Calculated properties

When TiTaN$_{3}$ (Cmcm) is calculated with r²SCAN, the calculated density is 9.09 g/cc, the cohesion energy is 6.77 eV/atom and the electronic density of states at the Fermi level N(E$_{F}$) is 0.08 per eV per atom.